crystal; symmetry; theory; surface formation energy [J m-2]
(210)-oriented cubic perovskite ZrBaO3 surface; -; r2SCAN+rVV10; 1.6
(312)-oriented Cd5Na7 surface; No. 12; r2SCAN+rVV10; 0.5